First-principles data

[r2SCAN] Pb4O2SBr2 (C2/m): static ε_r = 27
[mBEEF] HfSnK2Te3Se (Pm): ΔE_f = -1.0 eV per atom